{"compound": "Ca₂Au₆Sn", "space_group": "P3̄m1", "system": "119Sn Mössbauer effect", "method": "DFT-r2SCAN", "Sn Mössbauer shift δ (w.r.t. CaSnO₃ or SnO₂) [mm/s]": 1.79, "Sn Mössbauer ΔE_Q [mm/s]": -0.12, "electric field gradient (EFG) V_zz at tin nuclei [×10²¹ V/m²]": 1.45, "asymmetry parameter of the electric field gradient at Sn": 0.00}
{"compound": "CaMn₃O₆", "space_group": "P2₁/c", "method": "r2SCAN+U", "energy offset ΔE to the next same-spin valence band [eV]": 0.00}
{"compound": "beta-Na2S2", "space_group": "P63/mmc", "method": "DFT-r2SCAN", "conduction-band effective mass [mₑ]": 0.57}
{"compound": "BaAl2Se4", "space_group": "Cccm", "method": "r2SCAN+rVV10", "average net Bader charge per Ba atom [e]": 1.51, "average net Bader charge per Al atom [e]": 2.23, "average net Bader charge per Se atom [e]": -1.50}
{"compound": "KMgCrF₆", "space_group": "P3̄1c", "method": "r2SCAN+U", "energy offset ΔE to the next same-spin valence band [eV]": 0.00, "depth of the opposite-spin valence-band top below the VBM [eV]": 2.40}
{"compound": "NaCuF₂", "space_group": "R3̄m", "method": "r2SCAN shifted to the HSE06 gap", "refractive index at 589 nm (E ⊥ c)": 1.73, "index of refraction for c-polarized light (589 nm)": 1.50}
{"compound": "Ta2V4Au3C3", "space_group": "C2/c", "method": "DFT-r2SCAN", "formation energy per atom [eV per atom]": -0.46}
{"compound": "Sc4Pt2Zn5", "space_group": "P2/m", "method": "DFT-r2SCAN", "450 nm reflectance [%]": 47, "550 nm reflectance [%]": 52, "633 nm reflectance [%]": 64, "650 nm reflectance [%]": 65}
{"compound": "BaHgUBr6", "space_group": "P-31c", "method": "r2SCAN+rVV10", "Ba 5p electron count per atom (filled states)": 6.0, "occupied Ba 5p band center relative to the valence band maximum [eV]": -13.12, "Hg 5d electron count per atom (filled states)": 10, "occupied Hg 5d band center relative to the valence band maximum [eV]": -4.52, "U 6d electron count per atom (filled states)": 2.2, "U 5f electron count per atom (filled states)": 2.9}
{"compound": "(NH₄)₂Ni(H₂P₂O₇)₂·2H₂O", "space_group": "P1̄", "method": "r2SCAN+U+rVV10", "opposite-spin valence band edge below the VBM [eV]": 0.06, "energy of the other spin channel's band edge above the conduction band minimum [eV]": 0.57}
{"compound": "Ti₃Zn₄Ga₂", "space_group": "C2/m", "method": "DFT-r2SCAN", "elastic stiffness constant C11 [GPa]": 241, "elastic stiffness constant C12 [GPa]": 71.5, "elastic stiffness constant C13 [GPa]": 52.1, "elastic stiffness constant C22 [GPa]": 249, "elastic stiffness constant C23 [GPa]": 69.3, "elastic stiffness constant C33 [GPa]": 233}
{"compound": "Sr₂ZnZrS₅", "space_group": "Cmc2₁", "method": "DFT-r2SCAN", "mean Bader atomic volume of strontium [Å3]": 18.5, "mean Bader atomic volume of zinc [Å3]": 12.9, "mean Bader atomic volume of zirconium [Å3]": 12.6, "mean Bader atomic volume of sulfur [Å3]": 28.7}
{"compound": "Ba2ZnAs2", "space_group": "Cmc21", "method": "r2SCAN+rVV10 shifted to the HSE06 gap", "long-wavelength refractive index": 3.04, "electronic dielectric constant": 9.22, "n at 589 nm": 3.53, "birefringence in the long-wavelength limit": 0.174, "birefringence Δn at 589 nm": 0.070, "direct optical absorption onset E_onset at 1 μm⁻¹ [eV]": 1.29}
{"compound": "Zr5FeSb2", "space_group": "I4/mcm", "method": "DFT-r2SCAN", "Zr 4d electron count per atom (filled states)": 3.2, "mean energy of the filled zirconium 4d states measured from the Fermi level [eV]": -1.67, "Fe 3d electron count per atom (filled states)": 6.6, "mean energy of the filled iron 3d states measured from the Fermi level [eV]": -2.72, "Sb 5s electron count per atom (filled states)": 1.5, "mean energy of the filled antimony 5s states measured from the Fermi level [eV]": -10.22}
{"compound": "Cs₂BaSrF₆", "space_group": "P2₁/c", "method": "r2SCAN shifted to the HSE06 gap", "long-wavelength refractive index": 1.48, "electronic dielectric constant": 2.19, "n at 589 nm": 1.49, "birefringence in the long-wavelength limit": 0.002, "birefringence Δn at 589 nm": 0.002, "constringence": 83}
{"compound": "ZnMn3N2", "space_group": "P63/mmc", "method": "DFT-r2SCAN", "average net Bader charge per Zn atom [e]": -0.29, "average net Bader charge per Mn atom [e]": 1.13, "average net Bader charge per N atom [e]": -1.55}